Calculated properties

formula; system; method; remark; reaction energy (final less initial state) [eV]
a regular Si-O bond near the interface of amorphous HfO2 on amorphous SiO2; 1.3 Å into the amorphous SiO2 from interface 1, total charge 0, reaction: among the atoms of Si-O + NH3, a step that breaks Hf-O, Hf-O, Si-O, Si-N and N-H and forms Si-N and O-H; DFT-HSE06; "one path at one site in one model; may include a change elsewhere in the stack; not checked against measurements"; 0.41
a Ge dangling bond (backed by two Ge and one O) near the interface of HfO2 on Ge(001); 0.4 Å into the Ge from interface 2, the lower (001) face of Ge against HfO2, total charge 0, reaction: Ge-H + H2O → Ge-OH + H2; HISS; "one path at one site in one model; an end point may not be fully relaxed; may include a change elsewhere in the stack; the path dips below its start; not checked against measurements"; 0.00
a Ga dangling bond (backed by two Sb and one O) near the interface of Al2O3 on Ga-terminated GaSb(001); 0.2 Å into the GaSb from interface 1, the upper cation-terminated (001) face of GaSb against Al2O3, total charge 0, reaction: Ga• + H2O → Ga-OH + H; DFT-HSE06; "one path at one site in one model; the released atom ends up bonded, not free; the reactants have a lower arrangement; the products have a lower arrangement; not checked against measurements"; -0.38
an As dangling bond (backed by two Ga and one As) near the interface of Al2O3 on As-terminated GaAs(001); 1.2 Å into the GaAs from interface 1, the upper As-terminated (001) face of GaAs against Al2O3, total charge 0, reaction: As• + HF → As-F + H; LC-ωPBE; "one path at one site in one model; the dangling bond's spin starts on another atom; the released atom ends up bonded, not free; an end point may not be fully relaxed; the path dips below its start; the path dips below its end; not checked against measurements"; 1.12
a regular Hf-O bond near the interface of orthorhombic Hf0.5Zr0.5O2(100) on amorphous Al2O3; 0.0 Å into the amorphous Al2O3 from interface 1, total charge 0, reaction: among the atoms of Hf-O + H2, a step that breaks Hf-O and H-H and forms Zr-H, Al-H and O-H; HISS; "one path at one site in one model; not checked against measurements"; 0.56
regular Si-O bond adjacent to the SiO2/Si(001) interface; 0.7 Å into the amorphous SiO2 from interface 1, total charge 0, reaction: among the atoms of Si-O + HF, a step that breaks F-H and forms Si-F and O-H; RPBE; "one path at one site in one model; the reactants have a lower arrangement; not checked against measurements"; 0.41
Ga dangling bond back-bonded to three N atoms near the interface of SiO2 on the polar faces of Al0.25Ga0.75N; 0.6 Å into the Al0.25Ga0.75N from interface 1, the metal face, (0001), of Al0.25Ga0.75N against SiO2, total charge 0, reaction: among the atoms of Ga-H + H2O, a step that breaks Ga-H and O-H and forms Ga-O and H-H; HISS; "one path at one site in one model; not checked against measurements"; 1.22
Si₂Ge≡Ge• centre near the SiO2/relaxed Si0.75Ge0.25(001) interface; 0.9 Å into the Si0.75Ge0.25 from interface 1, total charge 0, reaction: Ge-H → bare Ge + H in a nearby bond; DFT-HSE06; "one path at one site in one model; the products have a lower arrangement; this method missed its lab check"; 1.93
Ga dangling bond back-bonded to three N atoms near the interface of SiO2 on the polar faces of GaN; 0.7 Å into the GaN from interface 1, the Ga face, (0001), of GaN against SiO2, total charge 0, reaction: Ga• + H2S → Ga-SH + H; HISS; "one path at one site in one model; the dangling bond's spin starts on another atom; the released atom ends up bonded, not free; not checked against measurements"; 0.65
a Ga dangling bond (backed by three N) near the interface of Al2SiO5 on GaN(0001); 0.9 Å into the GaN from interface 1, the Ga face, (0001), of GaN against Al2SiO5, total charge 0, reaction: among the atoms of Ga• + H2, a step that breaks H-H and forms Ga-H; LC-ωPBE; "one path at one site in one model; the end was held apart, and is no minimum; not checked against measurements"; 0.34
an As dangling bond (backed by one Al, one Ga and one In) near the interface of Al2O3 on As-terminated In0.5Ga0.5As(001); 1.0 Å into the In0.5Ga0.5As from interface 2, the lower As-terminated (001) face of In0.5Ga0.5As against Al2O3, total charge 0, reaction: As-H → bare As + H on a nearby anion; DFT-HSE06; "one path at one site in one model; may include a change elsewhere in the stack; not checked against measurements"; 0.36
O vacancy near the interface of SiO2 on the polar faces of 4H-SiC; 1.2 Å into the amorphous SiO2 from interface 2, the C face, (000-1), of 4H-SiC against SiO2, total charge 0, reaction: Si-Si + H2O → Si-OH + H-Si; DFT-r2SCAN; "one path at one site in one model; not checked against measurements"; -2.30
Ge_db (back-bonded to three O) near the interface of a nitrided GeO2 film on a Ge(001) substrate; 5.1 Å into the amorphous GeO2 from interface 1, total charge 0, reaction: Ge• + HF → Ge-F + H; HISS; "one path at one site in one model; the released atom ends up bonded, not free; an end point may not be fully relaxed; the path dips below its end; not checked against measurements"; -0.11